Simulation summary

Task: estimate the r2SCAN result for Ag4Ca (space group I4/m).
Answer: unscreened Drude ħω_p 6.22 eV, minimum unscreened plasma energy over polarizations 6.15 eV, lowest plasmon excitation energy 8.58 eV, LSPR quality factor −ε′/ε″ (λ = 633 nm) 1.3, total solar absorptance of an opaque surface 26 % and visible light transmittance of a 10 nm film 38 %

Q: What does r2SCAN give for BaPdAgAu (space group R3m)?
A: The unscreened Drude ħω_p is 4.67 eV, the minimum unscreened plasma energy over polarizations is 2.86 eV, the lowest plasmon excitation energy is 19.88 eV, the LSPR quality factor −ε′/ε″ (λ = 633 nm) is 0.15, the total solar absorptance of an opaque surface is 46 % and the visible light transmittance of a 10 nm film is 47 %.

Task: estimate the r2SCAN result for Ti4MoC5 (space group R-3m).
Answer: unscreened Drude ħω_p 3.73 eV, minimum unscreened plasma energy over polarizations 3.41 eV, lowest plasmon excitation energy 12.25 eV, total solar absorptance of an opaque surface 48 %, visible light transmittance of a 10 nm film 28 % and hyperbolic window width 0.00 eV

Q: What does r2SCAN+rVV10 give for Eu2AsI (space group R-3m)?
A: The unscreened Drude ħω_p is 0.76 eV, the minimum unscreened plasma energy over polarizations is 0.63 eV, the lowest plasmon excitation energy is 11.71 eV, the total solar absorptance of an opaque surface is 77 %, the visible light transmittance of a 10 nm film is 65 % and the hyperbolic window width is 0.00 eV.

Q: What does r2SCAN give for In6ZnSr (space group P4/mmm)?
A: The unscreened Drude ħω_p is 5.12 eV, the minimum unscreened plasma energy over polarizations is 3.32 eV, the lowest plasmon excitation energy is 10.97 eV, the LSPR quality factor −ε′/ε″ (λ = 633 nm) is 0.34, the total solar absorptance of an opaque surface is 30 % and the visible light transmittance of a 10 nm film is 17 %.

Task: estimate the r2SCAN result for Zr4Ge3Si (space group Pm).
Answer: unscreened Drude ħω_p 2.46 eV, lowest plasmon excitation energy 17.71 eV, total solar absorptance of an opaque surface 46 %, visible light transmittance of a 10 nm film 28 %, hyperbolic window width 0.00 eV and mean imaginary dielectric constant ε₂ due to interband transitions at wavelengths of 800 to 2500 nm 41

Q: What does r2SCAN+rVV10 give for Ba2InBi2 (space group P4/mbm)?
A: The unscreened Drude ħω_p is 2.51 eV, the minimum unscreened plasma energy over polarizations is 1.91 eV, the lowest plasmon excitation energy is 10.74 eV, the total solar absorptance of an opaque surface is 55 %, the visible light transmittance of a 10 nm film is 30 % and the hyperbolic window width is 0.00 eV.

Task: estimate the r2SCAN result for In5La2Ge (space group Pbam).
Answer: unscreened Drude ħω_p 4.58 eV, minimum unscreened plasma energy over polarizations 4.52 eV, lowest plasmon excitation energy 12.30 eV, LSPR quality factor −ε′/ε″ (λ = 633 nm) 0.83, total solar absorptance of an opaque surface 27 % and visible light transmittance of a 10 nm film 22 %